a-InGaZnO4 at a low density of 5.24 g/cm³, O atom (bonded to 3 Ga; 3.61 Å from the defect) at interstitial H (charge -1; as a hydroxyl; nearest metals In at 2.6 Å, In at 2.6 Å, Ga at 2.7 Å, Ga at 2.8 Å and In at 2.8 Å) / DFT (r2SCAN) (remark: such values missed their lab check; a learned potential made the glass; metals trap two of the electrons, and in HSE06 such forms are almost never as stable as charge +1) / quadrupole coupling C_Q of ¹⁷O 4.60 MHz / field-gradient asymmetry η 0.47